Calculated properties

[PBEsol] tetragonal Ag1 La5 Zn4 (P4/mmm), (110) slab, d_slab = 5.3 Å (remark: doubtful: the cells may differ in a second way, such as a distortion that only some of them made, so their differences needn't come from the stated change): surface formation energy = 0.94 J/m2
[r2SCAN] monoclinic O4 Ta1 Ti1 (P21/c), neutral titanium vacancy defect (Vac_Ti), 36 atoms/cell: electronic DOS in a window of about ±0.4 eV centered on the Fermi energy = 0.252 states/eV per atom, spin polarization ratio near the Fermi energy = 50.33 %, M_tot per cell = 1.996 μ_B, largest local spin magnetic moment μ_spin = 0.607 μ_B